Calculated properties

clean (111) surface of rhodium, Cl atom (bonded to 3 Rh of the surface; one of 2 alike) of reacted SOCl2 (split into OS (on Rh) and 2 × Cl (on Rh)), coverage 1.01 per nm²; r2SCAN ΔSCF on r2SCAN+rVV10 geometries (remark: other products may be lower); EB(Cl 2p3/2) (EF = 0, calibrated to one experimental line) 198.56 eV